Calculated properties

formula  case  functional  remark  isotropic component of the ¹⁷⁷Hf hyperfine tensor [MHz]  ¹⁷⁷Hf dipolar HFC A_dip (A∥ = A_iso + 2A_dip) [MHz]
ferroelectric orthorhombic HfO2  La–Zr complex (LaHf–ZrHf), charge 0, spin 1/2, about C1 symmetry, nucleus: Hf with 7 O at 2.01 to 2.32 Å, 2.09 Å from the atom with the most spin  DD-PBE0 on HSE06 geometries  a lower, rearranged state exists; the electron may be partly the host's own; the isotropic part lacks core polarization  -23.1  -1.00